DFT results

B3AsSb2 (No. 156) by r²SCAN+D3(BJ)-ATM → theoretical band gap 0.53 eV